Calculated properties

With r²SCAN, we obtain for ordered Cd₀.₅Zn₀.₅O(11-20) in #156 (6.7 Å film) an electron affinity of 4.64 eV.
With MS2, we obtain for tantalum on the titanium site in SrPbTi₂O₆ in #99 (25% Ta) (remark: doubtful: the moment doesn't fit the electron count, so bands are partly filled on this k-mesh) a M_tot per cell of 0.649 μ_B and a largest single-site spin moment (m_max) of 0.183 μ_B.
With HSE06, we obtain for a (001) slab of galena (lead sulfide) in #225 (18.0 Å film) a valence band maximum below the vacuum level of 4.87 eV. In the lab, PbS (Fm-3m) shows an ionisation energy of 5 eV (photoemission threshold).
Calculations on the neutral indium self-interstitial in CuIn₂O₄ in #227 (28-atom cell, from the pure elements) with r²SCAN (remark: doubtful: it includes the strain energy of another functional's geometry) yield an E_form of -2.76 eV.
With PBE, we obtain for Sn₂CGe in #31 a density of states within about 0.4 eV of the Fermi energy of 0.086 states/eV per atom.
With PET-OMat-S (machine-learned potential), we obtain for Cs5KZnSe4 in Cc a polycrystalline shear wave velocity of 1.353 km s⁻¹ and a Debye temperature from elastic constants of 130.3 K.
Calculations on C16 Zr₂Fe(101) (8.3 Å film) with PBEsol yield a work function φ of 3.76 eV.
With r²SCAN+rVV10, we obtain for a neutral magnesium monovacancy in rutile magnesium fluoride in #136 (24-atom cell) a M_tot per cell of 2 μ_B.